Simulation summary

the second intermediate in the aqueous cleavage of the Ge-N bond of Ge(OH)3-NHGeH3 (a cluster model of germanium oxynitride) by H2O2 (keeping its O-O bond) (3 further explicit waters, etchant at 1 mol/L, associative path; at this point: adduct) was studied in ωB97M-V/SMD//B3LYP-D4, where its Wiberg index of the scissile Ge–N bond to the leaving group equals 0.49, its IAO charge on the central Ge atom equals 1.64 e and its IAO charge on the leaving N equals -0.85 e.
Within ωB97M-V/SMD//B3LYP-D4, the fourth intermediate in the aqueous cleavage of the Ge-N bond of GeF3-NH2 (a cluster model of the oxidised surface of a nitride of Ge) by HF2⁻ (3 further explicit waters, etchant at 1 mol/L, associative path; at this point: adduct) is found to have a Wiberg index of the scissile Ge–N bond to the leaving group of 0.48, an IAO charge on the central Ge atom of 1.83 e, an IAO charge on the leaving N of -0.75 e and a WBI(Ge–O, new bond) of 0.54.